Simulation summary

[DFT (r2SCAN)] ordered W0.25Mo0.75 [Pm-3n, cubic]: first-neighbor distance r(Mo–Mo) = 2.52 Å, minimum W–Mo interatomic distance = 2.81 Å
[r²SCAN+rVV10] Bi5InMg6 [P-1, triclinic]: ⟨q_Bader⟩(Mg) = 1.49 e, ⟨q_Bader⟩(In) = -0.85 e, ⟨q_Bader⟩(Bi) = -1.62 e